DFT results

| Compound | Theory | Remark | Result |
|---|---|---|---|
| monoclinic ZrS3 (001) on a loellingite FeAs2 (010) substrate | r²SCAN+rVV10 with HSE06 band edges | - | valence band discontinuity ΔEv (positive if higher in ZrS3) -0.84 eV; conduction band discontinuity ΔEc (positive if higher in ZrS3) -0.20 eV |
| Ir3Co/HfO2 | r²SCAN with HSE06 band edges | a learned potential made the glass; doubtful | hole injection barrier 3.183 eV |
| crystalline Ru3Ta/ZrO2, with 2 interfacial O atoms per nm² | DFT (r2SCAN) | a learned potential made the glass | Φm,vac (separated metal slab) 4.995 eV; ideal work of separation with unrelaxed surfaces 2.729 J m⁻² |
| 4H-SiC (000-1) covered by Sc3FeC4 | r²SCAN with HSE06 band edges | this method failed its lab check | electron injection barrier 1.48 eV; hole injection barrier 1.66 eV |
| 1L-WSi2N4/VSe2 | r²SCAN+rVV10 with HSE06 band edges | this method failed a lab check: a barrier's change between two contacts, against spectra | electron injection barrier 2.17 eV; hole injection barrier 0.524 eV |
| Ga0.7Zr0.3O1.65/Si interface | DFT (r2SCAN) | a learned potential made the glass; this method failed its lab check | volumetric mass density of the gate dielectric 5.036 g/cm^3; ion-clamped dielectric constant of the insulator 3.700 |
| La3Ni/SiO2 | r²SCAN with HSE06 band edges | a learned potential made the glass; doubtful | hole injection barrier 6.121 eV |
| SiO2/InAlAs2 interface | DFT (r2SCAN) | a learned potential made the glass; this method failed its lab check | volumetric mass density of the gate dielectric 2.308 g/cm^3; ion-clamped dielectric constant of the insulator 2.179 |
| cubic ZnS (110) on a monoclinic As2Te3 (100) substrate | r²SCAN+rVV10 with HSE06 band edges | - | valence band discontinuity ΔEv (positive if higher in ZnS) -1.27 eV; conduction band discontinuity ΔEc (positive if higher in ZnS) 1.47 eV |
| Fm-3m SrCl2(111) on P63mc CdSe(10-10) | r²SCAN+rVV10 | - | interfacial work of separation 0.28 J m⁻²; shortest interatomic distance across the interface 2.72 Å; interface dipole (ID) -0.40 eV |
| film of tetragonal MgF2 (100) on trigonal SiO2 (01-11) | r²SCAN+rVV10 | - | shortest interatomic distance across the interface 1.62 Å |
| Co3V on amorphous Al2O3 | DFT (r2SCAN) | a learned potential made the glass; this method failed a lab check: effective work function on HfO₂ | effective metal work function 4.272 eV |
| film of monoclinic InTaO4 (110) on orthorhombic GdAlO3 (100) | r²SCAN+rVV10 | - | interfacial work of separation 1.71 J m⁻²; shortest interatomic distance across the interface 2.14 Å; interface dipole (ID) 0.95 eV |
| In(101) on Ga2O3(100) (β-gallia structure) | r²SCAN+rVV10 with HSE06 band edges | - | electron injection barrier 0.31 eV |
| Si (001) covered by Nb3Os | r²SCAN with HSE06 band edges | this method failed its lab check | electron injection barrier 0.27 eV; hole injection barrier 0.85 eV |
| GaAs (110) covered by VB | r²SCAN with HSE06 band edges | this method failed its lab check | electron injection barrier 0.34 eV; hole injection barrier 0.89 eV |